When trichloro(cyclopentadienyl)hafnium adsorbed on a full inhibitor layer of bis(dimethylamino)dimethylsilane (bound by SiMe2(NMe2)2 → SiC4H12N* + C2H6N*; 1.3 per nm²), less one molecule per cell, on bare (110) face of tungsten (1.48 nm² cell) is calculated with transition-state theory on optB88-vdW//r²SCAN+rVV10 (remark: not checked against measurements; the inhibitors move aside, over an unknown barrier; with estimated vibrations), the Arrhenius E_a for molecular desorption at 250 °C is 1.86 eV, the log10 of the rate coefficient for molecular desorption in s⁻¹ at 150 °C is -3.6, the log10 of the rate coefficient for molecular desorption in s⁻¹ at 250 °C is 0.7 and the log10 of the rate coefficient for molecular desorption in s⁻¹ at 350 °C is 3.6.
When MoO2Cl2 adsorbed on a full inhibitor layer of ethanol (bound by EtOH + OH* → C2H5O* + H2O; 4.1 per nm²), less one molecule per cell, on amorphous TiO2 with 4.1 OH per nm² (1.46 nm² cell) is calculated with transition-state theory on ωB97M-V//r²SCAN+rVV10 (remark: not checked against measurements; one patch of a glass that a learned potential made; with estimated vibrations), the Arrhenius E_a for molecular desorption at 400 °C is 1.34 eV, the log10 of the rate coefficient for molecular desorption in s⁻¹ at 250 °C is 5.0, the log10 of the rate coefficient for molecular desorption in s⁻¹ at 400 °C is 7.9 and the log10 of the rate coefficient for molecular desorption in s⁻¹ at 550 °C is 9.7.
When bis(ethylcyclopentadienyl)ruthenium adsorbed on a full inhibitor layer of acetylacetone (enol) (bound by Hacac + OH* → C5H7O2* + H2O; 3.3 per nm²), less one molecule per cell, on non-crystalline HfO2 with 6.7 surface OH groups per square nanometer (1.19 nm² cell) is calculated with transition-state theory on rev-vdW-DF2//r²SCAN+rVV10 (remark: not checked against measurements; crowded by its periodic images; one patch of a glass that a learned potential made; with estimated vibrations), the Arrhenius E_a for molecular desorption at 250 °C is 0.59 eV, the log10 of the rate coefficient for molecular desorption in s⁻¹ at 150 °C is 11.1 and the log10 of the rate coefficient for molecular desorption in s⁻¹ at 250 °C is 12.5.
When MoCl5 adsorbed on a full inhibitor layer of (3-aminopropyl)triethoxysilane (bound by APTES + H* → SiC7H18NO2* + C2H6O; 1.4 per nm²), less one molecule per cell, on non-crystalline SiO2 with 4.1 surface OH groups per square nanometer (1.45 nm² cell) is calculated with transition-state theory on optB88-vdW//r²SCAN+rVV10 (remark: not checked against measurements; one patch of a glass that a learned potential made; the slab has a lower form; with estimated vibrations), the Arrhenius E_a for molecular desorption at 400 °C is 1.52 eV, the log10 of the rate coefficient for molecular desorption in s⁻¹ at 250 °C is 3.2, the log10 of the rate coefficient for molecular desorption in s⁻¹ at 400 °C is 6.5 and the log10 of the rate coefficient for molecular desorption in s⁻¹ at 550 °C is 8.6.
When SiH2I2 adsorbed on a full inhibitor layer of aniline (bound by aniline → C6H6N* + ½ H2; 4.5 per nm²), less one molecule per cell, on clean TiN (100) facet (1.78 nm² cell) is calculated with transition-state theory on r²SCAN+rVV10 (remark: not checked against measurements; with estimated vibrations), the Arrhenius E_a for molecular desorption at 400 °C is 0.66 eV, the log10 of the desorption prefactor of the molecularly adsorbed species in s⁻¹ at 400 °C is 16.7, the log10 of the rate coefficient for molecular desorption in s⁻¹ at 250 °C is 10.3, the log10 of the rate coefficient for molecular desorption in s⁻¹ at 400 °C is 11.8 and the log10 of the rate coefficient for molecular desorption in s⁻¹ at 550 °C is 12.7.
We ran transition-state theory on ωB97M-V//r²SCAN+rVV10 on (cyclopentadienyl)trimethoxohafnium adsorbed on amorphous Al2O3 with 7.2 OH per nm² (1.11 nm² cell) (remark: not checked against measurements; one patch of a glass that a learned potential made; the slab has a lower form) and found that its Arrhenius E_a for molecular desorption at 250 °C is 1.99 eV, its log10 of the rate coefficient for molecular desorption in s⁻¹ at 150 °C is -0.9, its log10 of the rate coefficient for molecular desorption in s⁻¹ at 250 °C is 3.6, its log10 of the rate coefficient for molecular desorption in s⁻¹ at 350 °C is 6.7 and its log10 of the rate coefficient for molecular desorption in s⁻¹ at 450 °C is 8.9.
When MoO2Cl2 adsorbed on a full inhibitor layer of hexafluoroacetylacetone (enol) (bound by Hhfac + NH2* → C5HO2F6* + NH3; 1.7 per nm²), less one molecule per cell, on amorphous Si3N4 with 4.3 NH2 and 4.3 NH per 100 Å² of surface (1.16 nm² cell) is calculated with transition-state theory on HSE06-D3(BJ)//r²SCAN+rVV10 (remark: not checked against measurements; one patch of a glass that a learned potential made; the slab has a lower form; with estimated vibrations), the Arrhenius E_a for molecular desorption at 400 °C is 1.23 eV, the log10 of the rate coefficient for molecular desorption in s⁻¹ at 250 °C is 5.4, the log10 of the rate coefficient for molecular desorption in s⁻¹ at 400 °C is 8.1 and the log10 of the rate coefficient for molecular desorption in s⁻¹ at 550 °C is 9.7.
When HfCl4 adsorbed on a full inhibitor layer of benzotriazole (bound by benzotriazole → C6H4N3* + ½ H2; 4.7 per nm²), less one molecule per cell, on bare (111) face of copper (1.48 nm² cell) is calculated with transition-state theory on r²SCAN+rVV10 (remark: not checked against measurements; the inhibitors move aside, over an unknown barrier; with estimated vibrations), the Arrhenius E_a for molecular desorption at 250 °C is 1.53 eV, the log10 of the desorption prefactor of the molecularly adsorbed species in s⁻¹ at 250 °C is 16.8, the log10 of the rate coefficient for molecular desorption in s⁻¹ at 150 °C is -1.4, the log10 of the rate coefficient for molecular desorption in s⁻¹ at 250 °C is 2.1 and the log10 of the rate coefficient for molecular desorption in s⁻¹ at 350 °C is 4.5.
When H2O adsorbed on a full inhibitor layer of acetylacetone (enol) (bound by Hacac + OH* → C5H7O2* + H2O; 3.0 per nm²) on hydroxylated monoclinic ZrO2(-111), with 4.5 bridging OH per nm² (1.33 nm² cell) is calculated with transition-state theory on rev-vdW-DF2//r²SCAN+rVV10 (remark: r2SCAN+rVV10 missed its lab check on layers' densities and losses), the Arrhenius E_a for molecular desorption at 250 °C is 0.62 eV, the log10 of the rate coefficient for molecular desorption in s⁻¹ at 150 °C is 9.4, the log10 of the rate coefficient for molecular desorption in s⁻¹ at 250 °C is 10.8, the log10 of the rate coefficient for molecular desorption in s⁻¹ at 350 °C is 11.7 and the log10 of the rate coefficient for molecular desorption in s⁻¹ at 450 °C is 12.4.
We ran transition-state theory on r²SCAN+rVV10 on tricarbonyl(trimethylenemethane)ruthenium adsorbed on a full inhibitor layer of 2,2,6,6-tetramethyl-3,5-heptanedione (enol) (bound by Hthd → C11H19O2* + ½ H2; 1.9 per nm²) on bare (0001) face of ruthenium (1.57 nm² cell) (remark: not checked against measurements; the adsorbed precursor has a lower state, perhaps behind a barrier; with estimated vibrations) and found that its Arrhenius E_a for molecular desorption at 250 °C is 0.48 eV, its log10 of the desorption prefactor of the molecularly adsorbed species in s⁻¹ at 250 °C is 17.6, its log10 of the rate coefficient for molecular desorption in s⁻¹ at 150 °C is 11.8 and its log10 of the rate coefficient for molecular desorption in s⁻¹ at 250 °C is 12.9.
When bis(ethylcyclopentadienyl)ruthenium adsorbed on a full inhibitor layer of acetic acid (bound by AcOH → C2H3O* + O* + ½ H2; 3.9 per nm²) on bare (110) face of molybdenum (1.54 nm² cell) is calculated with transition-state theory on rev-vdW-DF2//r²SCAN+rVV10 (remark: not checked against measurements; with estimated vibrations), the Arrhenius E_a for molecular desorption at 250 °C is 0.76 eV, the log10 of the rate coefficient for molecular desorption in s⁻¹ at 150 °C is 9.1, the log10 of the rate coefficient for molecular desorption in s⁻¹ at 250 °C is 10.9 and the log10 of the rate coefficient for molecular desorption in s⁻¹ at 350 °C is 12.0.
When (tert-butyl)phosphine adsorbed on adsorbate-free Si0.5Ge0.5(100) with p(2×2) dimer buckling (1.22 nm² cell) is calculated with transition-state theory on r²SCAN+rVV10 (remark: not checked against measurements; one random arrangement of the alloy), the Arrhenius E_a for molecular desorption at 250 °C is 1.67 eV, the log10 of the desorption prefactor of the molecularly adsorbed species in s⁻¹ at 250 °C is 17.3, the log10 of the rate coefficient for molecular desorption in s⁻¹ at 150 °C is -2.6, the log10 of the rate coefficient for molecular desorption in s⁻¹ at 250 °C is 1.2, the log10 of the rate coefficient for molecular desorption in s⁻¹ at 350 °C is 3.8 and the log10 of the rate coefficient for molecular desorption in s⁻¹ at 450 °C is 5.6.